Calculated properties

AlZnPdTi(110) [No. 216], t_film = 10.9 Å by PET-OMAD-S (machine-learned potential) → γ_surf 1.51 J/m2
TlK2Br3(001) [No. 71], t_film = 20.9 Å by LAK (remark: doubtful: it includes the strain energy of another functional's geometry) → γ_surf 0.29 J/m2
Al3Pd4Ti(11-20) [No. 166], t_film = 6.5 Å by r2SCAN+SOC → mean density of states in a window of roughly ±0.2 eV centred on EF 0.514 states/eV per atom
Pd2PrSi2(100) [No. 139], t_film = 4.1 Å by DFT-PBEsol (remark: not the ground state) → magnetization M 0.50 μB per atom